Computed values

clean c-TaN(100), distorted, reaction Ta(NMe2)5 → Ta(NMe2)4* + NMe2* (Ta(NMe2)5 = pentakis(dimethylamido)tantalum) at a full inhibitor layer of bis(dimethylamino)dimethylsilane (bound by SiMe2(NMe2)2 → SiC4H12N* + C2H6N*; 1.3 per nm²), less one molecule per cell,, 1.54 nm² cell / optB88-vdW//r²SCAN+rVV10 (remark: not checked against measurements; its electronic state is in doubt; the ideal slab's distortion is peculiar to this cell) / reaction energy (from the separated reactants to the adsorbed products): -1.84 eV
bare (0001) face of ruthenium, reaction SiC4H10* + SiC4H9* + H* → Si2C4H11* + C4H9* at a full inhibitor layer of butylsilane (bound by SiH3(nBu) → SiC4H10* + H2; 6.3 per nm²), 1.57 nm² cell / r²SCAN+rVV10 (remark: this method missed its lab check on layers' densities and losses; the products may lie far above their lowest places) / reaction energy (to the adsorbed products): 2.08 eV
hydroxylated monoclinic HfO2(-111) surface with 2.3 terminal and 2.3 bridging OH groups per nm², reaction O-H* + Hf(NMe2)4 → O-Hf(NMe2)3* + HNMe2 (Hf(NMe2)4 = tetrakis(dimethylamido)hafnium) at a full inhibitor layer of (dimethylamino)trimethylsilane (bound by SiMe3(NMe2) + H* → SiC3H9* + C2H7N; 3.1 per nm²), less one molecule per cell,, 1.31 nm² cell / HSE06-D3(BJ)//r²SCAN+rVV10 (remark: not checked against measurements; a surface atom is drawn up, over an unknown barrier; the reference layer relaxed to a lower form) / reaction energy (from the separated reactants to the adsorbed products): -0.42 eV
amorphous SiO2 with 4.1 OH per nm², reaction [C7H5O2]* + MoO2Cl2 → Cl* + [C7H5O2]MoO2Cl at a full inhibitor layer of benzoic acid (bound by PhCOOH + OH* → C7H5O2* + H2O; 3.4 per nm²), 1.45 nm² cell / ωB97M-V//r²SCAN+rVV10 (remark: not checked against measurements; one patch of a glass that a learned potential made; the slab has a lower form) / reaction energy (from the separated reactants to the separated products): 0.78 eV
bare (110) face of tungsten, reaction MoCl5 → MoCl4* + Cl* at a full inhibitor layer of imidazole (bound by imidazole → C3H3N2* + ½ H2; 6.1 per nm²), 1.48 nm² cell / r²SCAN+rVV10 (remark: not checked against measurements; other bonds change too; the inhibitors move aside, over an unknown barrier) / reaction energy (from the separated reactants to the adsorbed products): -2.67 eV
W-terminated WC(0001), bare, reaction Ru(tmm)(CO)3 → Ru(tmm)(CO)2* + CO* (Ru(tmm)(CO)3 = tricarbonyl(trimethylenemethane)ruthenium), 0.88 nm² cell / r²SCAN+rVV10 (remark: not checked against measurements) / reaction energy (from the separated reactants to the adsorbed products): -6.00 eV
bare Mo(110), reaction MoCl5 → MoCl4* + Cl* at a full inhibitor layer of (dimethylamino)dimethyl(3,3,3-trifluoropropyl)silane (bound by SiMe2(C2H4CF3)(NMe2) → SiC7H15NF3* + ½ H2; 2.0 per nm²), 1.54 nm² cell / r²SCAN+rVV10 (remark: not checked against measurements; other bonds change too) / reaction energy (from the separated reactants to the adsorbed products): -5.72 eV
amorphous WO3 with 4.1 OH per nm² (a model of tungsten's native oxide), carrying the product of O-H* + Ru(EtCp)(dmpd) → O-Ru(EtCp)* + Hdmpd, reaction Ru(EtCp)* + H2 → RuH* + EtCpH, 1.46 nm² cell / r²SCAN+rVV10 (remark: not checked against measurements; one patch of a glass that a learned potential made; the precursor's own reaction is doubtful) / reaction energy (from the separated reactants to the adsorbed products): -0.01 eV / reaction energy (from the separated reactants to the separated products, with the surface annealed): 2.70 eV
amorphous MoO3 with 4.1 OH per nm² (a model of molybdenum's native oxide), reaction Ru(tmm)(CO)3 → Ru(tmm)(CO)2* + CO (Ru(tmm)(CO)3 = tricarbonyl(trimethylenemethane)ruthenium) at a full inhibitor layer of pyridine (bound by pyridine → C5H4N* + H*; 2.0 per nm²), less one molecule per cell,, 1.46 nm² cell / r²SCAN+rVV10 (remark: not checked against measurements; one patch of a glass that a learned potential made) / reaction energy (from the separated reactants to the adsorbed products): 0.48 eV / reaction energy (from the separated reactants to the separated products): 0.78 eV
Cu2O(100) with 5.6 bridging OH per nm² (a model of copper's native oxide), carrying the product of O-H* + Mo(NMe2)4 → O-Mo(NMe2)3* + HNMe2, reaction Mo(NMe2)3* + H2 → MoH(NMe2)2* + HNMe2, 1.43 nm² cell / rev-vdW-DF2//r²SCAN+rVV10 (remark: not checked against measurements; a structure isn't fully relaxed) / reaction energy (from the separated reactants to the separated products): 0.89 eV / desorption energy of the gaseous product: 0.82 eV
H-terminated Si(110) (one H per top-layer Si atom), reaction Si-H* + Hf(MeCp)2Me(OMe) → Si-Me* + HfH(MeCp)2(OMe) (Hf(MeCp)2Me(OMe) = methoxo(methyl)bis(methylcyclopentadienyl)hafnium), 1.25 nm² cell / HSE06-D3(BJ)//r²SCAN+rVV10 (remark: not checked against measurements) / reaction energy (from the separated reactants to the adsorbed products): -1.12 eV / reaction energy (from the separated reactants to the separated products): -0.27 eV / desorption energy of the gaseous product: 0.85 eV
bare (111) face of rhodium, reaction MoO2Cl2 → MoOCl2* + O*, 0.99 nm² cell / r²SCAN+rVV10 (remark: not checked against measurements; r2SCAN+rVV10's magnetism here may be an artefact) / reaction energy (from the separated reactants to the adsorbed products): -1.99 eV
hydroxylated monoclinic ZrO2(-111) with 4.5 bridging OH nm⁻², reaction O-H* + Mo(cht)(CO)3 → O-Mo(CO)3(cht·H)* (Mo(cht)(CO)3 = tricarbonyl(cycloheptatriene)molybdenum), 1.33 nm² cell / ωB97M-V//r²SCAN+rVV10 (remark: not checked against measurements) / reaction energy (from the separated reactants to the adsorbed products): -0.61 eV
NH-terminated TiN(111) (a full NH monolayer on the sites of the next N layer), reaction Ru(dmbd)(CO)3 → Ru(dmbd)(CO)2* + CO (Ru(dmbd)(CO)3 = tricarbonyl(2,3-dimethylbutadiene)ruthenium), 0.93 nm² cell / rev-vdW-DF2//r²SCAN+rVV10 (remark: not checked against measurements; a product has no bond to the surface, and might desorb) / reaction energy (from the separated reactants to the adsorbed products): 0.88 eV / reaction energy (from the separated reactants to the separated products): 1.07 eV / desorption energy of the gaseous product: 0.20 eV
amorphous Al2O3 surface bearing 7.2 OH groups per nm², reaction O-[C8H11O2Si]* + MoO2Cl2 → O-MoOCl2(O[C8H11O2Si])* at a full inhibitor layer of trimethoxy(phenyl)silane (bound by SiPh(OMe)3 + H* → SiC8H11O2* + CH4O; 1.8 per nm²), 1.11 nm² cell / rev-vdW-DF2//r²SCAN+rVV10 (remark: not checked against measurements; one patch of a glass that a learned potential made; the slab has a lower form) / reaction energy (from the separated reactants to the adsorbed products): -0.85 eV
hydroxylated rutile SnO2(110), with 4.7 terminal OH and 4.7 bridging OH per nm², reaction O-H* + MoO2Cl2 → O-MoO2Cl* + HCl at a full inhibitor layer of (dimethylamino)trimethylsilane (bound by SiMe3(NMe2) + H* → SiC3H9* + C2H7N; 2.3 per nm²), 1.29 nm² cell / rev-vdW-DF2//r²SCAN+rVV10 (remark: not checked against measurements; sensitive to the slab's thickness) / reaction energy (from the separated reactants to the separated products): 1.21 eV
bare (111) face of copper, reaction Rh(acac)3 → Rh(acac)2* + acac* (Rh(acac)3 = tris(acetylacetonato)rhodium), 1.48 nm² cell / optB88-vdW//r²SCAN+rVV10 (remark: not checked against measurements) / reaction energy (from the separated reactants to the adsorbed products, with the surface annealed): -1.94 eV
bare (0001) face of cobalt, reaction C4H7O* → C3H7* + CO* at a full inhibitor layer of butanal (bound by butanal → C4H7O* + ½ H2; 6.1 per nm²), 1.47 nm² cell / optB88-vdW//r²SCAN+rVV10 (remark: r2SCAN+rVV10 missed its lab check on layers' densities and losses; the products may lie far above their lowest places) / reaction energy (to the adsorbed products): 0.42 eV
4H-SiC(0001), with one H on each top Si atom, reaction Si-H* + HfCp(NMe2)3 → Si-Hf(C5H5)(NMe2)2* + HNMe2 (HfCp(NMe2)3 = (cyclopentadienyl)tris(dimethylamido)hafnium), 0.98 nm² cell / HSE06-D3(BJ)//r²SCAN+rVV10 (remark: not checked against measurements; on the hexagonally stacked one of this polytype's two terraces) / reaction energy (from the separated reactants to the separated products): 0.46 eV
non-crystalline Ta2O5 (OH coverage 4.7 nm⁻²) carrying the Ru(chd)(CO)2* fragment of Ru(chd)(CO)3 → Ru(chd)(CO)2* + CO, reaction Ru(chd)(CO)2* + H2 → Ru(chd)(CO)2(H2) (which leaves the surface), 1.27 nm² cell / optB88-vdW//r²SCAN+rVV10 (remark: not checked against measurements; one patch of a glass that a learned potential made; the precursor's own reaction is doubtful; the slab has a lower form) / reaction energy (from the separated reactants to the adsorbed products): -0.13 eV / reaction energy (from the separated reactants to the separated products): 0.96 eV / desorption energy of the gaseous product: 1.09 eV
NiAl (110), bare, reaction MoCl5 → MoCl4* + Cl* at a full inhibitor layer of butanethiol (bound by BuSH → C4H9S* + ½ H2; 6.5 per nm²), less one molecule per cell,, 0.92 nm² cell / r²SCAN+rVV10 (remark: not checked against measurements; the inhibitors move aside, over an unknown barrier; the reference layer relaxed to a lower form) / reaction energy (from the separated reactants to the adsorbed products): -1.20 eV
amorphous Si3N4 with 4.3 NH2 and 4.3 NH per nm², reaction N-H* + Ru(acac)2(CO)2 → N-Ru(acac)(CO)2* + Hacac (Ru(acac)2(CO)2 = bis(acetylacetonato)dicarbonylruthenium), 2.33 nm² cell / r²SCAN+rVV10 (remark: not checked against measurements; its edge-sharing tetrahedra may be unusually reactive; one patch of a glass that a learned potential made; the slab has a lower form) / reaction energy (from the separated reactants to the adsorbed products): 0.01 eV / reaction energy (from the separated reactants to the separated products): 1.17 eV / desorption energy of the gaseous product: 1.16 eV
amorphous InGaZnO4 surface bearing 6.9 OH groups per nm², reaction O-H* + MoF6 → O-MoF5* + HF (with that O pulled off the surface in the product's settled form), 1.16 nm² cell / r²SCAN+rVV10 (remark: not checked against measurements; one patch of a glass that a learned potential made; the slab has a lower form) / reaction energy (from the separated reactants to the separated products, with the surface annealed): -0.81 eV
Mo(C6H6)* on a-TiO2 (4.1 OH/nm², formed via Mo(C6H6)2 → Mo(C6H6)* + C6H6), reaction Mo(C6H6)* + H2 → MoH(C6H6)* + H* (with that H on an atom that held the fragment), 1.46 nm² cell / HSE06-D3(BJ)//r²SCAN+rVV10 (remark: not checked against measurements; its electronic state is in doubt; one patch of a glass that a learned potential made; the precursor's own reaction is doubtful; the reference surface relaxed to a lower form) / reaction energy (from the separated reactants to the adsorbed products): 0.52 eV